Calculated properties

Compound, Space group, Case, Functional, Distance between the Ta-Ta neighbours that the load stretches most (at 17.5% shear strain) [Å], Distance between the Ta-Ta neighbours that the load stretches most (at 21% shear strain) [Å], Distance between the Ta-Ta neighbours that the load stretches most (at 21.9% shear strain) [Å], Distance between the Ta-Ta neighbours that the load stretches most (at 22.3% shear strain) [Å]
cubic Ta, "Im-3m, no. 229", "shear plane (001), shear direction [100], remaining stresses zero", DFT (r2SCAN), 3.042, 3.083, 3.094, 3.100